DFT results

dolomite-type BaTiB2O6 / r2SCAN meta-GGA / mean phonon frequency (Ba) 85 cm-1 / mean phonon frequency (Ti) 316 cm-1 / mean phonon frequency (B) 894 cm-1 / mean phonon frequency (O) 480 cm-1
tetragonal SnZnAg2Te4 in No. 82, at 300 K / r2SCAN+rVV10 / frequency below which heat is carried (50%) 17 cm-1 / frequency below which heat is carried (90%) 61 cm-1
monoclinic IrS2O8 in No. 12 / r2SCAN+rVV10 / energy above hull 20 meV/atom / cohesive energy 4.42 eV/atom / density 4.54 g/cm³ / formation energy with spin-orbit coupling -1.107 eV/atom / cohesive energy with spin-orbit coupling 4.36 eV/atom
monoclinic MgCaLiSiN3 in No. 12, electrons / r2SCAN+SOC / Seebeck coefficient at 300 K (doping 1e+18 per cm³) -572 μV/K / Seebeck coefficient at 300 K (doping 1e+19 per cm³) -374 μV/K / Seebeck coefficient at 300 K (doping 1e+20 per cm³) -184 μV/K / Seebeck coefficient at 300 K (doping 1e+21 per cm³) -56 μV/K
tetragonal CdMgSe2 in No. 115 / r2SCAN+rVV10 / volume 27.2 Å³ per atom
orthorhombic Ga4CaSrO8 in No. 44, electrons / HSE06+SOC / Seebeck coefficient at 600 K (doping 1e+18 per cm³) -455 μV/K / Seebeck coefficient at 600 K (doping 1e+19 per cm³) -261 μV/K / Seebeck coefficient at 600 K (doping 1e+20 per cm³) -98 μV/K
BaSeS2 in P-421m / r2SCAN+rVV10 and r2SCAN / strongest infrared line 191 cm-1 / strongest infrared line's intensity 177 km/mol / total infrared intensity 763 km/mol / highest polar longitudinal frequency 377 cm-1
orthorhombic Ti2BN in No. 63 / r2SCAN meta-GGA / plasma energy (a) 3.9 eV / plasma energy (b) 3.1 eV / plasma energy (c) 4.2 eV
orthorhombic SrSi6 in No. 63 / r2SCAN meta-GGA / phonon energy below which half of the resistivity at 77 K lies 12 meV
tetragonal BiInNi2Hf2 in No. 122 / r2SCAN meta-GGA / mean on site force constant (Hf) 166 N/m / mean on site force constant (Ni) 147 N/m / mean on site force constant (In) 155 N/m / mean on site force constant (Bi) 182 N/m
tetragonal BaTe3 in No. 113 / r2SCAN meta-GGA / refractive indices for light polarised (across c) 3.251 / refractive indices for light polarised (along c) 3.554
monoclinic VSrSi2O6 in No. 15, at 300 K / r2SCAN+U / lattice thermal conductivity 6.8 W/(m K) / isotopically pure lattice thermal conductivity 6.9 W/(m K) / lattice thermal conductivity in 100 nm grains 4.9 W/(m K) / lattice thermal diffusivity 2.9 mm²/s / isochoric heat capacity 2.38 MJ/(m³ K) / heat capacity weighted anharmonic linewidth percent of frequency 1.2